Compound & Symmetry & System & Theory & Remark & Result \\
\hline
amorphous Rh2Si & - & melt-quenched & PBEsol & a learned potential made the glass & Fermi-level density of states 0.74 states/(eV atom); energy above the Pnma crystal 0.191 eV/atom \\
diamond-cubic Ge & Fd-3m & Te migration by the vacancy mechanism, path: the lowest for long-range travel, on Ge's site, paired with a vacancy of Ge, charge -2 & HSE06 & the same calculation in r2SCAN missed its lab check & pressure derivative of the migration barrier, dE_m/dP -0.5 Å^3; biaxial strain sensitivity of the activation energy for migration, (001) plane, tension positive, signed minimum over orientations -3 meV/%; strain derivative of the migration barrier for biaxial strain in the (001) plane (tensile positive), maximum over orientations 13 meV/%; minimum strain derivative of the migration barrier over orientations, uniaxial stress along [110] (tensile strain positive) -27 meV/%; largest (most positive) strain coefficient of the migration energy among orientations, under uniaxial tension along [110] 26 meV/% \\
COS adsorbed on fluorinated α-Al2O3(0001), with 15.3 bridging F per nm² & - & coverage 0.73 per nm², intact & r2SCAN+rVV10 & - & surface deformation energy 0.00 eV; energy cost of distorting the adsorbate from its free geometry to its adsorbed geometry 0.00 eV; interaction energy of the deformed adsorbate and surface -0.20 eV; nonlocal correlation contribution to the adsorption energy (dispersion) -0.14 eV; ΔZPE_ads 0.01 eV; highest-frequency harmonic mode of the adsorbate 2110 cm⁻¹ \\
an O vacancy in amorphous In-Ga-Zn oxide (In:Ga:Zn = 1:2:1) & - & 171-atom sample no. 5 & HSE06 (relaxed in HSE06) & a learned potential made the glass; not checked against measurements; the RPA puts such levels lower in energy; corrected for the glass's own relaxation & trap depth below E$_C$ of the (+2/0) level, with the energetically preferred site taken for each charge 0.32 eV \\
gaseous CoCl2(NH2)⁻ & - & quartet, anion of: amidodichlorocobalt & ωB97X-D3(BJ) & - & distance from the cobalt centre to a ligand chlorine atom 2.264 angstrom; d(Co–N) 1.863 angstrom; Cl–Co–Cl valence angle 123 deg; chlorine–cobalt–nitrogen angle 118 deg \\
Si(110) slab with H atoms on the remaining surface sites & - & band of the antisymmetric Ge-H stretch of GeH3 bonded to Ge (one mode per cell) at the reacting site before the step GeH3* → GeH* + H2(g) (at two bonded surface atoms (Ge-GeH3 and Ge-H)), supercell cross-section 1.3 nm² & r2SCAN+rVV10 & not checked against measurements; this method's intensities are noisy on Si and Ge, and weak ones by twofold or more & IR intensity per cell with the field normal to the surface 0.3 km/mol \\
electron-impact cracking of RhH(CO)$_4$ gas to Rh(CO)$_4$⁺ + H + 2e⁻ & - & - & r2SCAN-D4//ωB97X-D3(BJ) & not checked against measurements & thermochemical onset at 0 K 9.77 eV \\
InAs (F-43m) at 6.25% Mg occupancy of the In site (1.1×10²¹ Mg atoms per cm³) & - & periodic impurity array (q = 0), undoped r2SCAN+rVV10 latt. params., w/o SOC & TASK on r2SCAN geometries & not checked against measurements & Fermi energy measured down from the top of the valence band in the dopant-free host with as many holes and a uniform neutralizing background 0.290 eV \\
the transition state for diffusion of C into the Al-terminated RuAl(100) surface & - & 1.4 C atoms/nm², between its most stable site up to 2.15 Å deep and that 2.15 to 4.3 Å deep & rev-vdW-DF2 & - & vertical position of C above the clean surface's outermost atoms -1.63 angstrom; shortest C–Ru distance 1.86 angstrom; shortest C–Al distance 1.91 angstrom; partial charge on C from Bader analysis -1.18 e \\
c-boron nitride & - & B self-interstitial, charge +2, spin 1/2, about C3v symmetry, nucleus: B with 3 N at 1.48 Å and 3 B at 1.72 Å, part of the defect and with the most spin & HSE06 & this charge is never the stable one & nuclear quadrupole coupling constant of ¹¹B -1.90 MHz; electric field gradient asymmetry parameter 0.00; local spin population from Voronoi analysis 0.517 electrons; s-projected spin magnetization within the atom's PAW sphere 0.029 electrons; site-projected net spin of p character (PAW sphere) 0.385 electrons \\
dissociation of gaseous NHF2⁺ into NF2 and H⁺ & - & - & ωB97M-V//ωB97X-D3(BJ) & not checked against measurements & fragmentation energy at 0 K 5.42 eV \\
Cu-doped Σ3 (110) twist grain boundary of bcc Mo & - & occupying Mo lattice sites, 4.75 solutes per nm² & PBEsol + Landauer transport & the same calculation in r2SCAN missed its lab check on pure metals' clean boundaries; may not be converged & added area-specific resistance vs. the undoped boundary 0.104 fΩ m²; resistance-area product 0.846 fΩ m²; mean electron reflection probability 50.3 %; G/A (Landauer) 0.5950 ×10¹⁵ S/m² \\
proton dissociation step [TiO(H$_3$PO$_4$)(H$_2$O)$_4$]^2+ <=> [TiO(H$_2$PO$_4$)(H$_2$O)$_4$]^+ + H^+ in water & - & ligand, in any protonation state: phosphate & LC-ωPBE-D3(BJ)/SMD//B3LYP-D4 with no outer waters and a literature proton hydration energy & the same calculation in ωB97M-V/SMD missed its lab check; the method's mean absolute error on like measurements is 4.1 log units & pKa (25 °C) -5.1 \\
Si(OH)F$_2$–OSiH$_3$ + H$_3$O⁺(aq) (Si–O acid hydrolysis, SiO$_2$ cluster model) & - & with 3 extra explicit water molecules and 1 M etchant, via an associative route & r2SCAN-D4/SMD//B3LYP-D4 & this method missed its lab check; the change with temperature is unreliable; probably too high, as the hydronium must stay beside the bond & lg(k/s⁻¹) per bond from Eyring theory at 80 °C and c(etchant) = 1 mol/L 1.4; lg(k/s⁻¹) per bond from Eyring theory at 160 °C and c(etchant) = 1 mol/L 1.6 \\
4H-silicon carbide & No. 186 & F–vacancy defect pair (F$_{\mathrm{C}}$–Va$_{\mathrm{C}}$), 4H polytype, charge 0, spin 1/2, on the quasi-cubic site of C and the quasi-cubic site of C, about C1 symmetry, nucleus: Si with 4 C at 1.88 to 1.92 Å, 3.11 Å from the atom with the most spin & r2SCAN on HSE06 geometries & - & local spin population from Voronoi analysis 0.014 electrons \\
indium gallium oxide (amorphous, 1 In per 1 Ga) & - & In atom (neighbours O at 2.12, 2.19, 2.20 and 2.33 Å; nearest metal Ga at 3.12 Å; 1.99 Å from the defect) with the most spin in its sphere at an O vacancy (charge +1; the missing O was bonded to 2 In and 1 Ga; nearest metals In at 2.0 Å, In at 3.0 Å, Ga at 3.1 Å, Ga at 3.2 Å and Ga at 3.3 Å) & LAK on r2SCAN geometries & not checked against measurements; a learned potential made the glass; the isotropic part lacks core polarization; this form is never the stable one in HSE06 & ¹¹⁵In hyperfine tensor average (A$_{xx}$ + A$_{yy}$ + A$_{zz}$)/3 7548 MHz; principal hyperfine parameter A$_{ii}$ of ¹¹⁵In (smallest in magnitude) 7446 MHz; ¹¹⁵In hyperfine coupling tensor principal component (intermediate in magnitude) 7458 MHz; largest-magnitude eigenvalue of the In-115 hyperfine matrix 7741 MHz \\
splitting of the Si–O linkage of Si(NHSiH$_3$)(OSiH$_3$)(OH)-OSiH$_3$ (a molecular model of silicon oxynitride) by a molecule of HF in aqueous media & - & with 3 extra explicit water molecules and 1 M etchant, via an associative route & ωB97M-V/SMD//B3LYP-D4 & this method missed its lab check & G$_{rel}$ of the reactant complex (RC) at 25 °C, with the infinitely separated reactants set to zero 31.6 kJ/mol; G$_{rel}$ of the 1st TS (forming Si–F bond, 25 °C, zero at separated reactants) 55.3 kJ/mol; G(first intermediate, adduct) − G(separated reactants) at 25 °C 48.8 kJ/mol; Gibbs free energy change from the separated reactants to the second intermediate, an adduct, at 25 °C 41.4 kJ/mol; G$_{rel}$ of the 3rd intermediate (adduct, T = 25 °C, zero at isolated reactants) 41.7 kJ/mol; ΔG of the product complex vs. separated reactants (25 °C) 17.2 kJ/mol \\
filled skutterudite LaRu$_4$P$_{12}$ & - & geometry optimized at the r²SCAN level & r2SCAN + SOC + Boltzmann transport with a constant mean free path & the same calculation in r2SCAN missed its lab check & ordinary Hall coefficient for ω$_{cτ}$ ≪ 1 at 295 K (R$_H$ < 0 for electrons) 1.71 ×10⁻¹⁰ m³/C \\
lutetium monosilicide (LuSi) & No. 63 & Cl substituting for Si in an off-center position & PBEsol + defect scattering theory & not checked against measurements & Δρ$_0$,avg/c in the dilute limit 31.8 μΩ cm per at.% \\
Al3Sc & Pm-3m & Nb on Sc's site at the superlattice intrinsic stacking fault on (111), with a shift of 1/3[-1-12] & PBEsol on r2SCAN geometries & not checked against measurements; the reference site may not be converged & ΔE$_{seg}$ (site adjacent to the fault plane, nearest position, negative = segregation favored) 0.031 eV; E$_{seg}$ at the most stable site near the fault, negative for binding -0.050 eV \\
the hcp Ru(0001) / 7.3 Cl atoms per nm² / CsCl-type NiAl(110) junction & - & listed from the bottom up, matched at 13:7 surface cells, strained by up to 1.1%, close-packed rows parallel & r2SCAN & an idealized interface; a lower structure may exist & average Bader charge of Cl atoms in the interlayer -0.73 e; smallest distance between an chlorine atom and any aluminum atom 2.18 angstrom; smallest distance between an chlorine atom and any nickel atom 2.28 angstrom; smallest distance between an chlorine atom and any ruthenium atom 2.46 angstrom \\
monoclinic gallium(III) oxide & - & vacant Ga site, Ga sublattice position coordinated by 4 O atoms, mean separation 1.84 Å, total spin magnetization 2 μB (charge state -1), 1 μB (charge state -2), metastable state of the -2 defect & HISS & one charge is never the lowest (negative U); the host also self-traps holes; from an extrapolated curve; such barriers missed their lab check, and real ones can be far lower & classical hole capture barrier at charge -2 from the configuration coordinate diagram 0.46 eV \\
SiCl$_2$F adspecies on the Si termination of Mo$_5$Si$_3$(110) & - & - & rev-vdW-DF2 & - & adsorbate net charge from Bader charge analysis -0.40 e; Δφ on adsorption at 1.01 nm² per adsorbate 0.44 eV; harmonic ν$_{max}$ of the adsorbate 811 cm⁻¹ \\
two-atom system of uncharged Al and Y in free space & - & ΔE = E$_{pair}$ − ΣE_atom, lowest electronic state identified & scalar-relativistic PBE0 & not checked against measurements & V(r = 1.8 Å) 4.527 eV; V(r = 2 Å) 1.757 eV; V(r = 2.2 Å) 0.067 eV; V(r = 2.4 Å) -0.909 eV \\